Simulation summary

DFT (r2SCAN) run on cubic Tb3InN (space group Pm-3m) finished: permittivity at 633 nm (ε1) = 6.9, permittivity at 633 nm (ε2) = 33